{"compound": "monoclinic HgInAs", "space_group": "C2/m", "method": "DFT (PBEsol)", "mean bond length between the As site and its 8 nearest neighbours [angstrom]": 3.035}